r2SCAN+rVV10 run on a-SiO₂ (4.1 OH/nm²), band of the symmetric Si-O stretch of O bonded to C and Si (mixed with the symmetric Si-O stretch of O bonded to two Si; motion of the slab's own bonds; one mode per cell) at the reacting site after the step O-H* + Si(nPr)(OMe)3 → O-Si(OMe)3* + C3H8, cell area 1.5 nm² (remark: such values missed their lab check in r2SCAN+rVV10; one small patch, and a learned potential made the glass; the product may have lower forms; less sure, as it couples to atoms that were held) finished: harmonic wavenumber = 637 cm-1, harmonic wavenumber with D in place of H = 622 cm-1